Simulation summary

Compound; Symmetry; System; Functional; Remark; Result
BaF2; Fm-3m; fluorite-type structure, in shear on (111) along [11-2], other stresses relaxed; HSE06 on r2SCAN geometries; "the same calculation in r2SCAN missed its lab check; in r2SCAN an instability sets in before the peak"; ideal shear strength (estimated at r2SCAN's peak strain) 8.66 GPa
niobium mononitride (NbN); Fm-3m, no. 225; constant hydrostatic P = −2 GPa, (110)[1-10] shear, other σij relaxed, stress and strain referenced to the state under P alone; r2SCAN meta-GGA; "not checked against measurements; in r2SCAN the structure is unstable, or nearly so, even before it's strained; earlier instabilities weren't tested"; "ideal shear strength (first peak of the true stress) 24.5 GPa; engineering shear strain at the peak stress 17.5 %"
AlAs; F-43m; in shear on (001) along [110], other stresses relaxed; HSE06 on r2SCAN geometries; the same calculation in r2SCAN missed its lab check; ideal shear strength (estimated at r2SCAN's peak strain) 13.5 GPa
gallium(III) nitride (GaN); P6_3mc, no. 186; ordered substitutional alloy with Sc occupying 1/4 of the Ga sites, wurtzite-type, uncharged Ga3ScN4 cell with P3m1 symmetry, Sc ordered into full (0001) monolayers, shear plane (10-10), shear direction [-12-10], stress-free in all other components; r2SCAN meta-GGA; "not checked against measurements; a metastable form, as the cell has a lower one with no load; earlier instabilities weren't tested"; "ideal shear strength (first peak of the true stress) 13.7 GPa; engineering shear strain at the peak stress 23.1 %; change in the ideal shear strength from the pure host's -33.6 %"
TiAl; P4/mmm; L10 structure, in shear on (001) along [100], other stresses relaxed; r2SCAN meta-GGA; "this method missed its lab check; run without spin, though a magnetic state lies lower at the highest stress; in r2SCAN an instability sets in before the peak"; "ideal shear strength (first peak of the true stress) 18.0 GPa; ratio of the ideal strength to the shear modulus 0.145"
Ag3Sn; Pmmn; D0a structure, axes b < c < a, in shear on (001) along [010], other stresses relaxed; DFT (PBEsol); the same calculation in r2SCAN missed its lab check; ideal shear strength (first peak of the true stress) 2.78 GPa
CdS; P63mc; wurtzite structure, in shear on (0001) along [1-100], other stresses relaxed; DFT (PBEsol); the same calculation in r2SCAN missed its lab check; ideal shear strength (first peak of the true stress) 2.71 GPa
ZrN; Fm-3m; in shear on (001) along [100], other stresses relaxed; DFT (PBEsol); the same calculation in r2SCAN missed its lab check; ideal shear strength (first peak of the true stress) 33.4 GPa
cobalt disilicide (CoSi2); Fm-3m, no. 225; CaF2-type lattice under a superposed triaxial tension of 2 GPa, sheared in the (001) plane in the [110] direction, other stresses relaxed, referenced to the hydrostatic state; DFT (PBEsol); "not checked against measurements; in r2SCAN an instability sets in before the peak"; "ideal shear strength (first peak of the true stress) 24.5 GPa; engineering shear strain at the peak stress 35 %"
copper dialuminide (CuAl2); I4/mcm, no. 140; C16-type structure, fully relaxed shear deformation in the (110)[1-11] system; RPBE; the same calculation in r2SCAN missed its lab check; ideal shear strength (first peak of the true stress) 5.64 GPa
hafnium mononitride (HfN); Fm-3m, no. 225; (110)[1-10] shear loading, all other σij = 0; DFT (PBEsol); "the same calculation in r2SCAN missed its lab check; in r2SCAN an instability sets in before the peak"; ideal shear strength (first peak of the true stress) 28.1 GPa
Mo2C; Pbcn; ζ-Fe2N-type structure, axes a < c < b, in shear on (010) along [001], other stresses relaxed; DFT (PBEsol); "the same calculation in r2SCAN missed its lab check; in r2SCAN an instability sets in before the peak"; ideal shear strength (first peak of the true stress) 20.5 GPa
boron nitride (BN); P6_3/mmc, no. 194; layered hexagonal structure, (0001)[2-1-10] shear, other stresses relaxed; optB88-vdW; the same calculation in r2SCAN+rVV10 missed its lab check; ideal shear strength (first peak of the true stress) 0.36 GPa